DFT results

| Formula | Symmetry | System | Functional | Remark | Result | experimental value |
|---|---|---|---|---|---|---|
| Sc2InN3 | P-3m1 | - | r2SCAN+D3(BJ) | - | lowest zone-centre optic mode frequency (negative when imaginary) 127.2 cm^-1; mean high-frequency relative permittivity 8.342 | - |
| Ge7Si5 | Cm | -3.6% biaxial strain in the (001) plane | PBEsol | - | longest Ge–X distance (X = first-shell neighbor) 2.444 Å; out-of-plane strain normal to (001) 2.478 % | - |
| Y2Sc3Al2N7 | R3m | -0.5% biaxial strain in the (0001) plane | PBEsol | - | strain energy E_s 0.887 meV per atom; avg. in-plane stress (+ = tension) -2.352 GPa | - |
| Si3CSn2 | P3m1 | +3% biaxial strain in the (0001) plane | LDA | - | mean density of states in a window of roughly ±0.2 eV centred on E_F 0.092 states/eV per atom; strain energy E_s 19.09 meV per atom; avg. in-plane stress (+ = tension) 4.998 GPa | - |
| TiSi3O8 | P-4m2 | -1% uniaxial strain along [001] | r2SCAN | doubtful | electron band mass 3.70 mₑ | - |
| ZnSiO3 (zinc metasilicate) | Imm2 | +1.2% biaxial strain in the (100) plane | PBEsol | - | unit cell dimension a 2.736 Å; lattice parameter b 10.99 Å; c-axis length 5.938 Å; density ρ 5.261 g/cm³; mean distance to the closest neighbouring atom 1.846 Å; shortest bond length from O to its first coordination sphere 1.791 Å | unstrained ZnSiO3 (ilmenite, R-3): density = 5.253 g/cm³ (X-ray density, powder X-ray diffraction) |
| Sm2Cr17C3 | R-3m | - | PBE | - | unit cell dimension a 8.767 Å; c-axis length 12.60 Å | - |
| CuGaC | F-43m | - | WC | - | mean density of states in a window of roughly ±0.2 eV centred on E_F 0.047 states/eV per atom | - |
| Ta2NbN3 | P3 | - | RPBE | doubtful: it includes the strain energy of another functional's geometry | ΔE_f -0.98 eV atom⁻¹ | - |
| GaS (gallium(II) sulfide) | - | atomically thin sheet | PBE+D4 | - | CBM depth below vacuum 3.80 eV | - |
| wurtzite aluminum nitride | - | +0.75% biaxial strain in the (0001) plane | r2SCAN | - | unit cell dimension a 3.130 Å; c-axis length 4.958 Å; density ρ 3.236 g/cm³; mean distance to the closest neighbouring atom 1.897 Å; shortest bond length from N to its first coordination sphere 1.897 Å; longest N–X distance (X = first-shell neighbor) 1.902 Å | unstrained AlN (point group 6mm, P63mc): density = 3.26 g/cm³; unstrained AlN (wurtzite, P63mc): a = 3.112, c = 4.981 Å |
| K3NaSe2O6 | P-3 | - | PBE | - | electron band mass 1.36 mₑ | - |